Al_Zr defect near the interface between amorphous ZrO<sub>2</sub> and the amorphous Al<sub>2</sub>O<sub>3</sub> beneath it, d = 4.7 Å from interface 1 into a-ZrO<sub>2</sub>, local coordination 6 × O; TASK (remark: one site in one model; a metastable level in HSE06; the glass itself may hold the carrier; involves a charge at which the stack's own anions bond to each other; not converged with the cell's size; the same calculation in HSE06 missed its lab check); +1/0 trap level above the valence band edge of amorphous ZrO<sub>2</sub>: 0.42 eV